DFT-LDA gives the (100) surface of BaAl2Te4 in P4/nbm (8.4 Å film) (remark: doubtful: it includes the strain energy of another functional's geometry) a γ_surf of 0.30 J m-2.
HSE06 hybrid DFT gives a (100) slab of monoclinic Ca3Ir2B in C2/c (9.0 Å slab) (remark: doubtful: it includes the strain energy of another functional's geometry) a γ_surf of 1.05 J m-2.
GGA-PBEsol gives a (001) slab of tetragonal NiFe in I41/amd (12.4 Å slab) a γ_surf of 2.65 J m-2.
HSE06 hybrid DFT predicts that the (001) surface of ZnTa2O6 in P42/mnm (18.3 Å film) has a γ_surf of 1.94 J m-2.